DD-r2SCANH with spin-orbit coupling run on CsAlF3 (space group No. 225) finished: theoretical electronic band gap = 6.83 eV
DFT-PBE run on Mo5As4 (space group I4/m) finished: theoretical electronic band gap = 0.00 eV
DFT-HSE06 run on KScIr2O6 (space group C2/m) finished: theoretical electronic band gap = 1.36 eV
DFT-HSE06 run on Hg2SiO4 (space group No. 86) finished: theoretical electronic band gap = 4.35 eV
DFT-r2SCAN run on NbNi6Al (space group Pmm2) finished: theoretical electronic band gap = 0.00 eV
DFT-r2SCAN run on NaSCN (space group R3m) finished: theoretical electronic band gap = 4.16 eV
DFT-HSE06 run on Na2ZrF6 (space group No. 225) finished: theoretical electronic band gap = 8.08 eV
DFT-HSE06 run on SrGa2Se4 (space group No. 9) finished: theoretical electronic band gap = 3.07 eV
DFT-HSE06 run on Cs3RbO2 (space group No. 160) finished: theoretical electronic band gap = 1.48 eV
DFT-HSE06 run on LaAuAs2 (space group No. 42) finished: theoretical electronic band gap = 0.00 eV
DFT-HSE06 run on ScCdSbTe (space group P3m1) finished: theoretical electronic band gap = 0.73 eV
DFT-HSE06 run on Zr2OsPtSb2 (space group No. 31) finished: theoretical electronic band gap = 1.65 eV
DD-RSH-CAM with spin-orbit coupling run on rhombohedral CsGeBr3 finished: theoretical electronic band gap = 1.99 eV
r2SCAN+rVV10 run on CsAgBr2 (space group No. 63) finished: theoretical electronic band gap = 2.52 eV
r2SCAN+D3 run on YSb3F12 (space group No. 8) finished: theoretical electronic band gap = 5.02 eV
DFT-r2SCAN run on AgRuO3 (space group No. 167) finished: theoretical electronic band gap = 0.60 eV
DFT-HSE06 run on RbScHfO4 (space group No. 12) finished: theoretical electronic band gap = 6.46 eV
DFT-HSE06 run on KMoF4 (space group No. 127) finished: theoretical electronic band gap = 3.65 eV
r2SCAN+U run on Ca2Ni5O12 (space group No. 2) finished: theoretical electronic band gap = 1.13 eV
r2SCAN+U run on MnRhO3 (space group No. 5) finished: theoretical electronic band gap = 0.00 eV
DFT-r2SCAN run on LuCoB4 (space group No. 65) finished: theoretical electronic band gap = 0.00 eV
DFT-PBE run on Ca3Ni (space group No. 62) finished: theoretical electronic band gap = 0.00 eV
DFT-HSE06 run on NaMgCd3P3 (space group R-3m) finished: theoretical electronic band gap = 0.91 eV
DFT-HSE06 run on Li2MgHfS4 (space group No. 119) finished: theoretical electronic band gap = 1.76 eV